DFT results

HSE06 gives a silicon–germanium divacancy (V_Si–V_Ge) in zinc blende Si0.5Ge0.5 [F-43m] (an ordered alloy, charge -3, spin 1/2, about C1 symmetry, nucleus: Ge with 3 Si at 2.42 to 2.45 Å, 3.41 Å from the atom with the most spin) (remark: sensitive to the k-mesh; the isotropic part lacks core polarization) a principal ⁷³Ge hyperfine value (smallest in size) of -107 MHz, a principal ⁷³Ge hyperfine value (middle in size) of -108 MHz and a principal ⁷³Ge hyperfine value (largest in size) of -122 MHz.